Calculated properties

Ge on Ga's site next to a vacancy of Ga in wurtzite GaN (space group P63mc) (charge 0, spin 1, about C1 symmetry, nucleus: Ga with 4 N at 1.93 to 1.96 Å, 3.33 Å from the atom with the most spin) was studied in DD-PBE0 on HSE06 geometries (remark: the isotropic part lacks core polarization), where its A_iso(⁶⁹Ga) equals -46.7 MHz and its dipolar hyperfine coupling T(⁶⁹Ga) (A∥ = A_iso + 2T) equals 0.52 MHz.